## primitive tetragonal B<sub>4</sub>Rh<sub>4</sub>Y
DFT-PBEsol results
DOS near E<sub>F</sub> (about ±0.4 eV): 0.413 states/eV per atom

## TiWRu3Co3 (space group P4mm), neutral Ti-on-Co antisite (next to 6 Co, 2 Ru, 2 Ti and 2 W), 32-atom cell
DFT-r2SCAN results
DOS near E<sub>F</sub> (about ±0.4 eV): 0.996 states/eV per atom